Calculated properties

With r2SCAN meta-GGA, we obtain for Mg at the Ru(0001)/TiN(111) coincidence interface with Ti-terminated TiN (solute at its lowest-energy site, one per 1.01 nm², with TiN strained 0.3% and 0.3% to fit a 16:13 surface-cell match at 13.9° rotation) (remark: an idealized interface, with no sites tried inside the TiN) a distance between the magnesium solute and its closest ruthenium neighbor of 2.68 Å, a Bader charge of solute Mg of 1.60 e, a Hirshfeld magnetic moment of the Mg solute of 0.00 μ_B and a Voronoi volume V_V of solute Mg of 14.3 Å^3.